[r2SCAN] amorphous InGaZnO4 generated with a cooling rate of 3 K/ps, In atom (bonded to 5 O; 2.78 Å from the defect) at interstitial H (charge +1; as a hydroxyl; nearest metals Zn at 2.4 Å, Zn at 2.5 Å, In at 2.6 Å, In at 2.8 Å and Ga at 3.3 Å) (remark: such values missed their lab check, which had only other elements; a learned potential made the glass): quadrupole coupling C_Q of ¹¹⁵In = 318 MHz, field-gradient asymmetry η = 0.45
[r2SCAN] non-crystalline In-Zn oxide of metal composition In:Zn = 2:1, In atom (bonded to 6 O at 2.09 to 2.52 Å), defect-free, quenched sample 1 (remark: such values missed their lab check, which had only other elements; a learned potential made the glass): quadrupole coupling C_Q of ¹¹⁵In = 263 MHz, field-gradient asymmetry η = 0.32